Within PBE+D3(BJ), a Sb substitutional on Te in Ga2TeSe (No. 187) (1 of 8 replaced) (remark: doubtful) is found to have a total spin moment ms of the cell of 0.298 Bohr magnetons and a maximum local spin moment of 0.017 Bohr magnetons.
A Bi substitutional on Cd in defect chalcopyrite CdAl2Se4 (No. 82) (1 of 5 replaced) was studied in r²SCAN, where its total spin moment ms of the cell equals 0.998 Bohr magnetons and its maximum local spin moment equals 0.321 Bohr magnetons.